DFT (r2SCAN) gives migration of indium in the plane of the coincidence interface between Rh(111) and the Ti-terminated (111) face of TiN (lattices matched 16:13 by surface cells, in-plane rotation 13.9°, TiN lattice strained to fit by -0.4% and -0.4%) (remark: this method missed its lab check; an idealized interface; metastable, as the host can rebuild around the defect) a relative energy of the substitutional In–vacancy pair on Rh sites, referenced to the most stable In state there of 1.23 eV.